{"formula": "the gas-phase reaction Al(guan)3 → Al(guan)2 + guan", "case": "guan: N,N'-diisopropyl-2-dimethylamidoguanidinato", "xc": "PBE0-D3(BJ)", "shortest Al-N bond length to the leaving ligand in the reactant [Å]": 2.018, "largest Al-N separation between the centre and the leaving ligand in the reactant [Å]": 2.021, "total Mayer-Wiberg bond order to the leaving ligand": 0.88, "Bader fragment charge of the leaving ligand before dissociation [e]": -0.84, "electronic bond dissociation energy without fragment relaxation [kJ mol⁻¹]": 530}